Relaxed structures from a DFT study of Sc on Ta's site at the 1/2⟨111⟩ edge dislocation in Ta (Im-3m)

They can include metastable forms and reference structures, such as a clean host or a free molecule. Learned potentials proposed many of the starting structures, and made any amorphous part.

The defect in the dipole's cell (ScTa413), relaxed in PBEsol with the first 233 atoms held:
414
Lattice="32.7401 0 0 0.522 27.8847 -2.6796 0 0 8.0389" pbc="T T T"
Ta 11.855 17.828 -1.352
Ta 14.636 17.769 -1.359
Ta 6.124 22.392 -1.351
Ta 14.77 22.425 -1.352
Ta 9.01 22.459 -1.354
Ta 11.891 22.471 -1.352
Ta 6.016 26.922 -1.368
Ta 8.977 27.024 -1.365
Ta 6.289 17.736 -1.341
Ta 9.064 17.816 -1.35
Ta 11.919 27.045 -1.347
Ta 14.866 26.98 -1.337
Ta 6.184 5.792 -0.051
Ta 9.29 5.956 -0.074
Ta 5.526 10.532 -0.064
Ta 8.22 10.731 -0.057
Ta 3.452 1.175 -0.011
Ta 6.456 1.334 -0.024
Ta 15.372 1.312 -0.002
Ta 9.433 1.44 -0.022
Ta 12.394 1.43 0
Ta 24.4 5.441 -0.013
Ta 27.278 5.415 -0.011
Ta 30.16 5.448 -0.01
Ta 0.31 5.53 -0.017
Ta 21.514 5.519 -0.007
Ta 3.221 5.647 -0.031
Ta 18.609 5.633 0.006
Ta 15.654 5.775 0.022
Ta 24.496 10.09 -0.008
Ta 27.282 10.057 -0.012
Ta 30.071 10.093 -0.016
Ta 21.73 10.191 0.004
Ta 32.836 10.195 -0.029
Ta 2.827 10.346 -0.049
Ta 18.999 10.337 0.022
Ta 16.301 10.52 0.037
Ta 13.612 10.721 0.035
Ta 10.917 10.816 -0.008
Ta 5.425 15.317 -0.012
Ta 16.416 15.313 -0.011
Ta 8.166 15.443 -0.017
Ta 13.68 15.44 -0.005
Ta 10.923 15.487 -0.01
Ta 5.278 20.05 0.007
Ta 8.097 20.133 -0.005
Ta 13.757 20.134 -0.019
Ta 10.927 20.164 -0.012
Ta 8.014 24.724 -0.022
Ta 13.852 24.733 -0.004
Ta 10.933 24.766 -0.014
Ta 12.561 5.95 0.053
Ta 7.46 8.271 1.176
Ta 10.058 8.4 1.231
Ta 2.375 3.358 1.334
Ta 17.459 3.445 1.331
Ta 5.379 3.523 1.317
Ta 14.437 3.62 1.349
Ta 8.407 3.675 1.308
Ta 11.422 3.705 1.332
Ta 26.337 7.727 1.329
Ta 29.168 7.74 1.324
Ta 23.509 7.775 1.338
Ta 31.992 7.807 1.313
Ta 2.052 7.918 1.29
Ta 4.8 8.064 1.252
Ta 1.853 12.686 1.319
Ta 18.179 12.797 1.345
Ta 4.556 12.866 1.307
Ta 7.261 13.045 1.297
Ta 10 13.134 1.318
Ta 15.557 17.735 1.316
Ta 7.211 17.77 1.335
Ta 9.994 17.827 1.328
Ta 12.784 17.816 1.326
Ta 7.087 22.419 1.327
Ta 9.971 22.469 1.326
Ta 12.85 22.462 1.329
Ta 15.854 26.941 1.343
Ta 7.006 26.964 1.311
Ta 9.959 27.041 1.319
Ta 12.899 27.032 1.338
Ta 20.7 7.869 1.353
Ta 17.931 8 1.388
Ta 15.235 8.176 1.435
Ta 15.479 12.982 1.357
Ta 12.756 13.113 1.352
Ta 12.629 8.385 1.503
Ta 4.202 5.692 2.644
Ta 7.202 5.856 2.614
Ta 10.363 5.958 2.646
Ta 1.011 10.242 2.645
Ta 3.728 10.404 2.624
Ta 6.424 10.602 2.617
Ta 9.121 10.777 2.63
Ta 4.454 1.229 2.664
Ta 16.371 1.258 2.674
Ta 7.45 1.376 2.654
Ta 13.385 1.398 2.68
Ta 10.42 1.453 2.664
Ta 25.359 5.426 2.667
Ta 28.238 5.42 2.67
Ta 22.477 5.488 2.669
Ta 31.122 5.47 2.668
Ta 1.277 5.566 2.659
Ta 19.581 5.592 2.681
Ta 16.645 5.724 2.694
Ta 13.601 5.907 2.734
Ta 25.423 10.071 2.669
Ta 28.213 10.061 2.667
Ta 30.996 10.12 2.661
Ta 22.649 10.151 2.679
Ta 19.905 10.285 2.695
Ta 17.199 10.456 2.713
Ta 14.51 10.66 2.716
Ta 11.815 10.803 2.696
Ta 3.613 15.205 2.676
Ta 17.322 15.259 2.665
Ta 6.336 15.366 2.664
Ta 14.595 15.405 2.675
Ta 9.084 15.467 2.664
Ta 11.843 15.481 2.672
Ta 6.216 20.083 2.682
Ta 9.04 20.15 2.671
Ta 14.699 20.112 2.657
Ta 11.871 20.161 2.666
Ta 6.058 24.664 2.655
Ta 8.988 24.746 2.66
Ta 14.828 24.707 2.678
Ta 11.906 24.763 2.67
Ta 8.321 8.349 3.827
Ta 5.696 8.124 3.917
Ta 0.395 3.265 4.02
Ta 3.371 3.411 4.008
Ta 18.457 3.39 4.005
Ta 6.389 3.582 3.99
Ta 15.448 3.561 4.022
Ta 9.412 3.696 3.997
Ta 12.428 3.689 4.02
Ta 27.281 7.724 4.008
Ta 0.189 7.84 3.988
Ta 21.633 7.833 4.026
Ta 24.45 7.754 4.015
Ta 30.111 7.757 4.001
Ta 2.975 7.963 3.957
Ta 10.906 8.393 4.021
Ta 2.755 12.745 3.994
Ta 19.079 12.739 4.021
Ta 5.456 12.93 3.983
Ta 16.379 12.921 4.033
Ta 8.17 13.087 3.979
Ta 10.92 13.139 4.009
Ta 13.668 13.081 4.038
Ta 5.37 17.695 4.024
Ta 8.136 17.797 4.011
Ta 10.925 17.831 4.008
Ta 13.711 17.797 4.004
Ta 8.049 22.442 4.005
Ta 13.809 22.446 4.009
Ta 10.931 22.473 4.006
Ta 5.021 26.875 3.994
Ta 7.993 26.998 3.992
Ta 10.939 27.048 4.005
Ta 13.882 27.01 4.021
Ta 18.849 7.953 4.055
Ta 16.126 8.109 4.093
Ta 13.497 8.335 4.184
Ta 17.372 1.202 5.349
Ta 5.456 1.284 5.339
Ta 8.444 1.413 5.335
Ta 29.198 5.43 5.35
Ta 23.439 5.462 5.347
Ta 32.085 5.498 5.346
Ta 2.246 5.605 5.333
Ta 5.189 5.74 5.317
Ta 8.249 5.922 5.276
Ta 26.352 10.06 5.348
Ta 29.143 10.073 5.346
Ta 31.918 10.155 5.336
Ta 1.921 10.292 5.318
Ta 4.627 10.466 5.299
Ta 7.32 10.672 5.3
Ta 10.018 10.806 5.327
Ta 7.25 15.409 5.342
Ta 10.004 15.482 5.346
Ta 12.814 20.15 5.343
Ta 9.983 20.16 5.349
Ta 7.038 24.697 5.336
Ta 9.961 24.76 5.342
Ta 2.45 1.121 5.352
Ta 11.407 1.449 5.353
Ta 14.378 1.357 5.36
Ta 20.549 5.554 5.356
Ta 17.63 5.677 5.368
Ta 14.644 5.837 5.394
Ta 11.507 5.959 5.377
Ta 23.571 10.117 5.355
Ta 20.815 10.236 5.369
Ta 18.097 10.394 5.388
Ta 15.404 10.589 5.397
Ta 12.712 10.77 5.39
Ta 4.518 15.263 5.351
Ta 15.508 15.362 5.352
Ta 12.762 15.465 5.354
Ta 7.156 20.11 5.358
Ta 12.879 24.753 5.352
Ta 9.189 8.391 6.52
Ta 3.892 8.011 6.624
Ta 6.586 8.191 6.572
Ta 1.382 3.31 6.697
Ta 19.451 3.338 6.679
Ta 4.373 3.466 6.682
Ta 16.456 3.501 6.696
Ta 7.401 3.637 6.664
Ta 10.419 3.708 6.684
Ta 13.432 3.663 6.708
Ta 25.393 7.737 6.691
Ta 28.225 7.728 6.686
Ta 22.569 7.802 6.701
Ta 31.052 7.78 6.677
Ta 1.123 7.877 6.66
Ta 19.771 7.909 6.722
Ta 0.948 12.629 6.683
Ta 19.98 12.682 6.695
Ta 3.656 12.804 6.67
Ta 17.279 12.858 6.708
Ta 6.357 12.991 6.659
Ta 14.575 13.037 6.719
Ta 9.083 13.117 6.666
Ta 11.839 13.132 6.7
Ta 17.023 8.051 6.76
Ta 14.357 8.252 6.83
Ta 11.758 8.401 6.805
Ta 25.485 17.09 -1.39
Ta 22.789 17.282 -1.4
Ta 20.102 17.486 -1.391
Ta 17.388 17.649 -1.373
Sc 26.79 21.933 -1.354
Ta 23.524 22.045 -1.393
Ta 20.568 22.207 -1.37
Ta 17.657 22.333 -1.36
Ta 26.807 26.443 -1.355
Ta 23.836 26.525 -1.36
Ta 20.84 26.682 -1.352
Ta 3.028 26.774 -1.359
Ta 28.181 17.07 -1.318
Ta 30.882 17.231 -1.3
Ta 0.831 17.429 -1.305
Ta 3.542 17.598 -1.324
Ta 30.079 21.993 -1.295
Ta 33.054 22.153 -1.326
Ta 3.233 22.282 -1.34
Ta 29.774 26.485 -1.343
Ta 32.766 26.617 -1.348
Ta 17.841 26.846 -1.34
Ta 24.691 19.523 -0.2
Ta 22.073 19.772 -0.089
Ta 19.353 19.931 -0.058
Ta 27.271 0.847 -0.007
Ta 24.327 0.877 -0.025
Ta 30.22 0.899 0.003
Ta 0.454 1.021 -0.001
Ta 21.368 0.986 -0.024
Ta 18.373 1.148 -0.014
Ta 27.289 14.735 -0.006
Ta 24.534 14.792 -0.041
Ta 30.037 14.803 0.022
Ta 21.821 14.958 -0.035
Ta 32.747 14.968 0.011
Ta 2.709 15.147 0.001
Ta 19.123 15.143 -0.025
Ta 27.28 19.439 0.038
Ta 2.487 19.924 0.032
Ta 16.572 20.053 -0.03
Ta 28.812 24.184 0.006
Ta 22.761 24.324 -0.018
Ta 25.767 24.262 0.003
Ta 31.849 24.32 -0.004
Ta 2.116 24.485 -0.016
Ta 19.752 24.498 -0.005
Ta 5.082 24.626 -0.024
Ta 16.785 24.639 0.001
Ta 32.494 19.773 0.064
Ta 29.851 19.568 0.159
Ta 26.303 3.127 1.327
Ta 29.221 3.147 1.335
Ta 23.383 3.18 1.319
Ta 32.151 3.228 1.341
Ta 20.441 3.289 1.316
Ta 26.364 12.4 1.326
Ta 29.126 12.42 1.334
Ta 23.609 12.477 1.321
Ta 31.873 12.527 1.332
Ta 20.881 12.623 1.33
Ta 26.38 17.054 1.309
Ta 23.684 17.211 1.282
Ta 21 17.425 1.284
Ta 4.453 17.648 1.35
Ta 18.298 17.601 1.301
Ta 24.588 21.974 1.27
Ta 21.551 22.162 1.304
Ta 4.199 22.322 1.335
Ta 18.621 22.295 1.316
Ta 15.73 22.399 1.326
Ta 27.792 26.43 1.328
Ta 24.822 26.497 1.327
Ta 30.773 26.521 1.335
Ta 21.839 26.625 1.325
Ta 1.028 26.668 1.328
Ta 4.027 26.827 1.317
Ta 18.84 26.792 1.337
Ta 29.08 17.115 1.373
Ta 31.776 17.3 1.381
Ta 1.729 17.491 1.369
Ta 27.987 21.891 1.446
Ta 31.071 22.056 1.374
Ta 1.29 22.198 1.35
Ta 25.56 19.477 2.485
Ta 25.448 14.762 2.649
Ta 22.722 14.896 2.639
Ta 22.961 19.706 2.56
Ta 20.268 19.883 2.61
Ta 17.504 20.017 2.643
Ta 22.356 0.946 2.652
Ta 25.311 0.86 2.657
Ta 28.253 0.852 2.677
Ta 31.205 0.929 2.68
Ta 1.451 1.07 2.675
Ta 19.372 1.094 2.662
Ta 28.211 14.746 2.685
Ta 30.945 14.852 2.699
Ta 0.908 15.029 2.687
Ta 20.023 15.084 2.652
Ta 0.658 19.829 2.735
Ta 3.414 19.969 2.701
Ta 26.803 24.163 2.666
Ta 29.831 24.224 2.685
Ta 23.775 24.263 2.653
Ta 20.748 24.441 2.671
Ta 32.861 24.38 2.671
Ta 3.11 24.536 2.66
Ta 17.768 24.596 2.681
Ta 28.122 19.457 2.825
Ta 30.718 19.649 2.796
Ta 25.605 21.909 3.884
Ta 27.276 3.124 4.008
Ta 21.424 3.248 3.996
Ta 24.357 3.152 4.002
Ta 30.196 3.167 4.016
Ta 24.526 12.441 4.001
Ta 27.285 12.396 4.008
Ta 30.044 12.447 4.015
Ta 21.787 12.57 4.006
Ta 32.783 12.576 4.008
Ta 27.285 17.047 4.018
Ta 24.587 17.149 3.962
Ta 21.896 17.356 3.959
Ta 2.634 17.546 4.042
Ta 19.204 17.547 3.974
Ta 16.474 17.695 3.991
Ta 22.543 22.108 3.975
Ta 32.069 22.11 4.041
Ta 2.267 22.242 4.025
Ta 19.595 22.252 3.991
Ta 5.163 22.357 4.012
Ta 16.693 22.368 4.004
Ta 25.822 26.446 4.003
Ta 28.791 26.47 4.007
Ta 22.836 26.571 4.001
Ta 31.769 26.567 4.014
Ta 2.027 26.721 4.003
Ta 19.838 26.737 4.012
Ta 16.845 26.896 4.023
Ta 29.984 17.169 4.055
Ta 32.673 17.368 4.058
Ta 29.009 21.943 4.07
Ta 23.83 19.622 5.195
Ta 26.292 0.841 5.344
Ta 23.345 0.903 5.334
Ta 20.371 1.039 5.339
Ta 26.318 5.418 5.347
Ta 26.368 14.74 5.34
Ta 23.627 14.838 5.315
Ta 20.923 15.023 5.328
Ta 18.223 15.202 5.339
Ta 26.405 19.447 5.252
Ta 21.175 19.83 5.281
Ta 18.432 19.976 5.312
Ta 15.636 20.084 5.334
Ta 24.793 24.214 5.327
Ta 27.835 24.248 5.33
Ta 1.12 24.436 5.347
Ta 21.757 24.378 5.346
Ta 4.097 24.582 5.337
Ta 29.233 0.866 5.358
Ta 32.197 0.974 5.359
Ta 29.128 14.768 5.376
Ta 31.847 14.908 5.374
Ta 1.808 15.088 5.364
Ta 31.6 19.714 5.44
Ta 1.568 19.878 5.404
Ta 4.344 20.009 5.372
Ta 30.842 24.272 5.36
Ta 18.759 24.548 5.358
Ta 15.804 24.676 5.36
Ta 28.987 19.492 5.536
Ta 25.331 3.135 6.683
Ta 28.248 3.13 6.691
Ta 22.404 3.21 6.676
Ta 31.172 3.196 6.698
Ta 25.444 12.415 6.682
Ta 28.206 12.403 6.691
Ta 22.697 12.521 6.682
Ta 30.959 12.484 6.693

The defect in the dipole's cell (ScTa413), relaxed in PBEsol with the first 232 atoms held:
414
Lattice="32.7401 0 0 0.522 27.8847 -2.6796 0 0 8.0389" pbc="T T T"
Ta 17.391 17.65 -1.373
Ta 11.855 17.828 -1.352
Ta 14.636 17.769 -1.359
Ta 14.77 22.425 -1.352
Ta 9.01 22.459 -1.354
Ta 11.891 22.471 -1.352
Ta 8.977 27.024 -1.365
Ta 9.064 17.816 -1.35
Ta 17.841 26.846 -1.341
Ta 11.919 27.045 -1.347
Ta 14.866 26.98 -1.337
Ta 6.184 5.792 -0.051
Ta 9.29 5.956 -0.074
Ta 5.526 10.532 -0.064
Ta 8.22 10.731 -0.057
Ta 18.372 1.148 -0.014
Ta 6.456 1.334 -0.024
Ta 15.372 1.312 -0.002
Ta 9.433 1.44 -0.022
Ta 12.394 1.43 0
Ta 24.4 5.441 -0.013
Ta 27.278 5.415 -0.011
Ta 30.16 5.448 -0.01
Ta 0.31 5.53 -0.017
Ta 21.514 5.519 -0.007
Ta 3.221 5.647 -0.031
Ta 18.609 5.633 0.006
Ta 15.654 5.775 0.022
Ta 24.496 10.09 -0.008
Ta 27.282 10.057 -0.012
Ta 30.071 10.093 -0.016
Ta 21.73 10.191 0.004
Ta 32.836 10.195 -0.029
Ta 2.827 10.346 -0.049
Ta 18.999 10.337 0.022
Ta 16.301 10.52 0.037
Ta 13.612 10.721 0.035
Ta 10.917 10.816 -0.008
Ta 19.126 15.146 -0.025
Ta 5.425 15.317 -0.012
Ta 16.416 15.313 -0.011
Ta 8.166 15.443 -0.017
Ta 13.68 15.44 -0.005
Ta 10.923 15.487 -0.01
Ta 8.097 20.133 -0.005
Ta 13.757 20.134 -0.019
Ta 16.574 20.053 -0.031
Ta 10.927 20.164 -0.012
Ta 16.786 24.638 0.001
Ta 8.014 24.724 -0.022
Ta 13.852 24.733 -0.004
Ta 10.933 24.766 -0.014
Ta 12.561 5.95 0.053
Ta 7.46 8.271 1.176
Ta 10.058 8.4 1.231
Ta 20.44 3.291 1.316
Ta 2.375 3.358 1.334
Ta 17.459 3.445 1.331
Ta 5.379 3.523 1.317
Ta 14.437 3.62 1.349
Ta 8.407 3.675 1.308
Ta 11.422 3.705 1.332
Ta 26.337 7.727 1.329
Ta 29.168 7.74 1.324
Ta 23.509 7.775 1.338
Ta 31.992 7.807 1.313
Ta 2.052 7.918 1.29
Ta 4.8 8.064 1.252
Ta 20.884 12.626 1.33
Ta 18.179 12.797 1.345
Ta 4.556 12.866 1.307
Ta 7.261 13.045 1.297
Ta 10 13.134 1.318
Ta 15.557 17.735 1.316
Ta 7.211 17.77 1.335
Ta 9.994 17.827 1.328
Ta 12.784 17.816 1.326
Ta 15.732 22.398 1.326
Ta 9.971 22.469 1.326
Ta 12.85 22.462 1.329
Ta 15.854 26.941 1.343
Ta 7.006 26.964 1.311
Ta 9.959 27.041 1.319
Ta 12.899 27.032 1.338
Ta 20.7 7.869 1.353
Ta 17.931 8 1.388
Ta 15.235 8.176 1.435
Ta 15.479 12.982 1.357
Ta 12.756 13.113 1.352
Ta 12.629 8.385 1.503
Ta 4.202 5.692 2.644
Ta 7.202 5.856 2.614
Ta 10.363 5.958 2.646
Ta 1.011 10.242 2.645
Ta 3.728 10.404 2.624
Ta 6.424 10.602 2.617
Ta 9.121 10.777 2.63
Ta 17.507 20.017 2.642
Ta 4.454 1.229 2.664
Ta 16.371 1.258 2.674
Ta 7.45 1.376 2.654
Ta 13.385 1.398 2.68
Ta 10.42 1.453 2.664
Ta 25.359 5.426 2.667
Ta 22.477 5.488 2.669
Ta 31.122 5.47 2.668
Ta 1.277 5.566 2.659
Ta 19.581 5.592 2.681
Ta 16.645 5.724 2.694
Ta 13.601 5.907 2.734
Ta 25.423 10.071 2.669
Ta 28.213 10.061 2.667
Ta 30.996 10.12 2.661
Ta 22.649 10.151 2.679
Ta 19.905 10.285 2.695
Ta 17.199 10.456 2.713
Ta 14.51 10.66 2.716
Ta 11.815 10.803 2.696
Ta 17.322 15.259 2.665
Ta 6.336 15.366 2.664
Ta 14.595 15.405 2.675
Ta 9.084 15.467 2.664
Ta 11.843 15.481 2.672
Ta 9.04 20.15 2.671
Ta 14.699 20.112 2.657
Ta 11.871 20.161 2.666
Ta 8.988 24.746 2.66
Ta 14.828 24.707 2.678
Ta 11.906 24.763 2.67
Ta 8.321 8.349 3.827
Ta 5.696 8.124 3.917
Ta 21.424 3.248 3.995
Ta 3.371 3.411 4.008
Ta 18.457 3.39 4.005
Ta 6.389 3.582 3.99
Ta 15.448 3.561 4.022
Ta 9.412 3.696 3.997
Ta 12.428 3.689 4.02
Ta 27.281 7.724 4.008
Ta 0.189 7.84 3.988
Ta 21.633 7.833 4.026
Ta 24.45 7.754 4.015
Ta 30.111 7.757 4.001
Ta 2.975 7.963 3.957
Ta 10.906 8.393 4.021
Ta 21.789 12.573 4.006
Ta 2.755 12.745 3.994
Ta 19.079 12.739 4.021
Ta 5.456 12.93 3.983
Ta 16.379 12.921 4.033
Ta 8.17 13.087 3.979
Ta 10.92 13.139 4.009
Ta 13.668 13.081 4.038
Ta 16.476 17.695 3.991
Ta 8.136 17.797 4.011
Ta 10.925 17.831 4.008
Ta 13.711 17.797 4.004
Ta 8.049 22.442 4.005
Ta 13.809 22.446 4.009
Ta 16.695 22.367 4.003
Ta 10.931 22.473 4.006
Ta 16.845 26.896 4.022
Ta 7.993 26.998 3.992
Ta 10.939 27.048 4.005
Ta 13.882 27.01 4.021
Ta 18.849 7.953 4.055
Ta 16.126 8.109 4.093
Ta 13.497 8.335 4.184
Ta 17.372 1.202 5.349
Ta 5.456 1.284 5.339
Ta 8.444 1.413 5.335
Ta 26.318 5.417 5.347
Ta 29.198 5.43 5.35
Ta 23.439 5.462 5.347
Ta 32.085 5.498 5.346
Ta 2.246 5.605 5.333
Ta 5.189 5.74 5.317
Ta 8.249 5.922 5.276
Ta 26.352 10.06 5.348
Ta 29.143 10.073 5.346
Ta 31.918 10.155 5.336
Ta 1.921 10.292 5.318
Ta 4.627 10.466 5.299
Ta 7.32 10.672 5.3
Ta 10.018 10.806 5.327
Ta 18.225 15.203 5.339
Ta 7.25 15.409 5.342
Ta 10.004 15.482 5.346
Ta 12.814 20.15 5.343
Ta 15.638 20.085 5.333
Ta 9.983 20.16 5.349
Ta 9.961 24.76 5.342
Ta 11.407 1.449 5.353
Ta 14.378 1.357 5.36
Ta 20.549 5.554 5.356
Ta 17.63 5.677 5.368
Ta 14.644 5.837 5.394
Ta 11.507 5.959 5.377
Ta 23.571 10.117 5.355
Ta 20.815 10.236 5.369
Ta 18.097 10.394 5.388
Ta 15.404 10.589 5.397
Ta 12.712 10.77 5.39
Ta 15.508 15.362 5.352
Ta 12.762 15.465 5.354
Ta 15.805 24.675 5.359
Ta 12.879 24.753 5.352
Ta 9.189 8.391 6.52
Ta 3.892 8.011 6.624
Ta 6.586 8.191 6.572
Ta 19.451 3.338 6.679
Ta 4.373 3.466 6.682
Ta 16.456 3.501 6.696
Ta 7.401 3.637 6.664
Ta 10.419 3.708 6.684
Ta 13.432 3.663 6.708
Ta 25.393 7.737 6.691
Ta 28.225 7.728 6.686
Ta 22.569 7.802 6.701
Ta 31.052 7.78 6.677
Ta 1.123 7.877 6.66
Ta 19.771 7.909 6.722
Ta 19.98 12.682 6.695
Ta 3.656 12.804 6.67
Ta 17.279 12.858 6.708
Ta 6.357 12.991 6.659
Ta 14.575 13.037 6.719
Ta 9.083 13.117 6.666
Ta 11.839 13.132 6.7
Ta 17.023 8.051 6.76
Ta 14.357 8.252 6.83
Ta 11.758 8.401 6.805
Ta 25.504 17.137 -1.399
Ta 28.201 17.051 -1.357
Ta 22.815 17.317 -1.402
Ta 20.119 17.494 -1.389
Ta 26.569 21.93 -1.405
Ta 23.496 22.077 -1.388
Ta 20.551 22.207 -1.371
Ta 17.653 22.327 -1.359
Ta 6.123 22.396 -1.351
Ta 23.814 26.545 -1.356
Ta 3.014 26.766 -1.357
Ta 6.013 26.922 -1.368
Ta 30.902 17.189 -1.307
Ta 0.855 17.409 -1.304
Ta 3.555 17.599 -1.322
Ta 6.293 17.737 -1.34
Ta 33.015 22.143 -1.323
Ta 3.22 22.287 -1.338
Ta 26.786 26.463 -1.349
Ta 29.755 26.461 -1.345
Ta 32.748 26.596 -1.344
Ta 20.825 26.693 -1.348
Ta 29.962 21.932 -1.224
Ta 24.765 19.599 -0.155
Ta 27.36 19.451 -0.132
Ta 22.104 19.784 -0.085
Ta 19.365 19.928 -0.052
Ta 27.272 0.848 -0.014
Ta 24.325 0.886 -0.025
Ta 30.218 0.889 0.003
Ta 0.445 1.008 0.001
Ta 21.36 0.999 -0.023
Ta 3.449 1.172 -0.011
Ta 27.277 14.741 -0.025
Ta 24.538 14.817 -0.045
Ta 30.038 14.786 0.009
Ta 32.759 14.944 0.012
Ta 21.83 14.975 -0.036
Ta 2.717 15.142 -0.001
Ta 2.506 19.927 0.04
Ta 5.284 20.055 0.008
Ta 25.739 24.208 -0.027
Ta 28.765 24.171 -0.008
Ta 22.716 24.348 -0.017
Ta 31.799 24.291 0.002
Ta 2.089 24.475 -0.017
Ta 19.731 24.503 -0.006
Ta 5.072 24.627 -0.026
Ta 32.536 19.753 0.084
Ta 29.929 19.505 0.179
Ta 27.613 21.892 1.225
Ta 26.305 3.126 1.327
Ta 29.223 3.142 1.334
Ta 23.383 3.184 1.318
Ta 32.153 3.224 1.34
Ta 26.358 12.406 1.319
Ta 29.12 12.414 1.328
Ta 23.608 12.487 1.319
Ta 31.871 12.516 1.33
Ta 1.856 12.68 1.318
Ta 26.406 17.09 1.285
Ta 29.106 17.074 1.35
Ta 23.711 17.252 1.277
Ta 21.022 17.438 1.284
Ta 18.307 17.6 1.302
Ta 24.502 22.02 1.274
Ta 1.265 22.195 1.349
Ta 21.53 22.163 1.303
Ta 4.193 22.329 1.337
Ta 18.617 22.29 1.317
Ta 7.087 22.422 1.327
Ta 27.783 26.428 1.332
Ta 24.808 26.502 1.322
Ta 30.758 26.515 1.331
Ta 21.822 26.641 1.328
Ta 1.009 26.654 1.331
Ta 4.015 26.823 1.317
Ta 18.83 26.797 1.336
Ta 31.805 17.256 1.373
Ta 1.753 17.479 1.37
Ta 4.463 17.651 1.351
Ta 30.982 22.008 1.384
Ta 25.633 19.53 2.492
Ta 25.448 14.777 2.635
Ta 22.733 14.917 2.641
Ta 20.031 15.09 2.649
Ta 23.004 19.727 2.584
Ta 20.286 19.882 2.616
Ta 28.252 0.845 2.675
Ta 25.311 0.858 2.659
Ta 31.202 0.919 2.683
Ta 22.353 0.955 2.657
Ta 1.446 1.063 2.675
Ta 19.366 1.1 2.663
Ta 28.239 5.42 2.669
Ta 28.201 14.739 2.665
Ta 30.952 14.824 2.696
Ta 0.92 15.012 2.686
Ta 3.62 15.202 2.676
Ta 28.201 19.439 2.662
Ta 0.689 19.818 2.739
Ta 3.425 19.974 2.708
Ta 6.219 20.086 2.682
Ta 26.757 24.174 2.655
Ta 23.729 24.288 2.658
Ta 29.801 24.275 2.657
Ta 32.816 24.359 2.672
Ta 3.087 24.533 2.659
Ta 20.723 24.451 2.67
Ta 17.76 24.597 2.679
Ta 6.055 24.666 2.654
Ta 30.799 19.561 2.845
Ta 25.494 21.96 3.946
Ta 27.277 3.124 4.009
Ta 24.358 3.157 4.001
Ta 30.197 3.162 4.015
Ta 0.395 3.264 4.02
Ta 27.278 12.398 4.001
Ta 30.039 12.438 4.01
Ta 24.522 12.452 3.998
Ta 32.782 12.567 4.006
Ta 27.304 17.059 3.98
Ta 30.002 17.121 4.047
Ta 24.605 17.189 3.958
Ta 21.918 17.376 3.96
Ta 2.654 17.54 4.044
Ta 19.215 17.548 3.976
Ta 5.376 17.696 4.024
Sc 28.793 21.94 4.024
Ta 22.506 22.119 3.98
Ta 32.04 22.087 4.04
Ta 2.248 22.242 4.024
Ta 19.583 22.248 3.992
Ta 5.158 22.364 4.012
Ta 28.77 26.45 4.015
Ta 25.805 26.471 4
Ta 31.746 26.547 4.017
Ta 22.822 26.59 4.003
Ta 2.011 26.711 4.007
Ta 19.827 26.743 4.013
Ta 5.016 26.875 3.994
Ta 32.7 17.333 4.057
Ta 26.502 19.475 5.173
Ta 23.893 19.667 5.243
Ta 26.29 0.847 5.341
Ta 23.343 0.912 5.336
Ta 20.366 1.046 5.34
Ta 26.36 14.753 5.322
Ta 23.634 14.864 5.317
Ta 20.93 15.032 5.325
Ta 21.201 19.834 5.283
Ta 18.44 19.971 5.317
Ta 24.733 24.247 5.334
Ta 1.08 24.413 5.349
Ta 21.719 24.402 5.346
Ta 4.079 24.58 5.336
Ta 7.036 24.698 5.334
Ta 29.233 0.868 5.361
Ta 32.193 0.965 5.364
Ta 2.447 1.119 5.353
Ta 29.121 14.755 5.358
Ta 31.857 14.879 5.377
Ta 1.818 15.08 5.361
Ta 4.523 15.26 5.352
Ta 1.592 19.875 5.409
Ta 4.351 20.016 5.376
Ta 7.158 20.113 5.358
Ta 27.733 24.246 5.371
Ta 30.777 24.238 5.371
Ta 18.745 24.549 5.356
Ta 29.079 19.462 5.476
Ta 31.658 19.671 5.484
Ta 25.332 3.139 6.683
Ta 28.25 3.131 6.691
Ta 22.406 3.213 6.675
Ta 31.173 3.192 6.698
Ta 1.381 3.307 6.698
Ta 25.439 12.424 6.677
Ta 28.199 12.401 6.684
Ta 22.696 12.529 6.681
Ta 30.956 12.473 6.691
Ta 0.951 12.623 6.682
